DFT results

We ran r²SCAN+rVV10 on monoclinic KAuPSe2S (space group C2/m, no. 12) and found that its band centre from the valence band top (filled shells, Se 4p) is -2.86 eV, its electrons per atom (filled shells, S 3p) is 4.7 and its band centre from the valence band top (filled shells, S 3p) is -2.51 eV. When rhombohedral Li2AgAsI6 (space group R3, no. 146) is calculated with r²SCAN+rVV10, the band centre from the valence band top (filled shells, I 5p) is -1.93 eV.